crystal & symmetry & case & functional & remark & work function [eV] \\
\hline
Mg5VRh6 & Cmmm & (010) surface, 19.4 Å film & r2SCAN & - & 3.97 \\
Ga5As4Sb (100) surface & I-4 & 4.5 Å thick & PBEsol & doubtful & 4.59 \\
AuPdZr4 (110) surface & P4/mmm & 9.3 Å thick & PBEsol & - & 3.81 \\
IrGe4 (001) surface & Ccce & 5.7 Å thick & r2SCAN & - & 4.28 \\
HfAgZn & P4/nmm & (100) surface, 7.8 Å film & LDA & - & 4.13 \\
Al3CoRu2 (101) surface & P4/mmm & 8.4 Å thick & HISS & doubtful: the cells may be in different spin or electronic states, so their differences needn't come from the stated change & 3.70 \\
PtLaGeSi (110) surface & P21/m & 9.0 Å thick & r2SCAN & - & 3.58 \\
Sc3YMg3 (0001) surface & P63/m & 13.1 Å thick & r2SCAN & - & 3.73 \\
PdCo (11-20) surface & P-6m2 & 4.0 Å thick & HSE12s & - & 4.35 \\
tetragonal CuZr2 (110) surface & - & 4.5 Å thick & r2SCAN & - & 3.94 \\
ZrGa2 & Cmmm & (010) surface, 12.8 Å film & PBEsol & - & 3.98 \\
Nb5Ta4 (10-10) surface & P-3m1 & 16.1 Å thick & r2SCAN & - & 3.83 \\